revPBE gives a neutral Ti vacancy (site 1 of 2) in Ti5SiN8 in I-4 (28-atom cell) a calculated maximum gap around the Fermi energy of 0.958 eV and a calculated gap between the highest occupied and lowest unoccupied levels of 0.000 eV.